First-principles data

Compound  Symmetry  System  experiment  Theory  Remark  Mean electron effective mass [m_e]
YSc2In2N5  R3m  -  -  r²SCAN  -  0.58
titanium orthosilicate  Pmn2_1  -  -  r²SCAN  -  1.24
SnSi4Ge5  Imm2  -  -  vdW-DF-cx  doubtful  0.27
Ga3Al2P2Sb3  Imm2  -  -  PBEsol  doubtful: the gap is so narrow that the bands may be inverted  0.07
MgZn3O4  P3m1  biaxially strained by +2% in the (0001) plane, cell otherwise fixed  -  PBEsol  -  0.18
cobalt antimony sulfide  P2_13  uniaxially strained by -1% along [001]  -  PBE  -  4.53
HgZn3Te4  Cm  -  -  LDA  -  0.05
Pb2SnGeS6  Amm2  -  -  r²SCAN  -  0.23
Sr2Cl2BrI  R3m  (0001)-plane biaxial strain: +2.4%  -  PBEsol  -  0.34
alpha-silicon nitride  P31c  strained +3.6% in shear between [0001] and [1-100]  Si3N4 (amorphous): electron mass = 0.5 m_e (film, approximate value)  GFN1-xTB (tight binding)  -  0.90
LuAgSe2  P2_12_12_1  -  -  PBEsol  -  0.58
B2NP  Pmm2  at 1.5 GPa  -  LDA  -  0.92
hexagonal boron nitride  -  at 1 GPa  -  rev-vdW-DF2  -  0.49
SnZnO2  P3m1  -  -  r²SCAN  -  0.60
MgZn4O5  C2/m  (001)-plane biaxial strain: -1.5%  -  r²SCAN  -  0.25
ZnCl2  Ibam  -  -  PBE+D3(BJ)  -  0.45
GaAlP2  P-4m2  (100)-plane biaxial strain: -2.4%  -  RPBE+D3  -  0.34
PtO8ICl  R3  -  -  r²SCAN+rVV10  doubtful  2.70
Cd6S5Se  P3m1  biaxially strained by +1.6% in the (10-10) plane, cell otherwise fixed  -  PBEsol  -  0.10
MgTlH3  Pm-3m  -  -  PBEsol  -  0.24
Pb3F5I  Cmc2_1  -  -  PBEsol  -  0.81
In8P7As  Cm  (010)-plane biaxial strain: -3%  -  PBE  -  0.04
In2Ga4P5As  Cm  -1.2% uniaxial strain along [100]  -  revPBE  -  0.12
Mg3SeTe2  P-6m2  -  -  LDA  -  0.34